## Na4CaH6 (space group Cmcm)
hybrid DFT (HSE06) results
computed least direct gap: 4.34 eV
computed band gap with spin-orbit coupling: 4.14 eV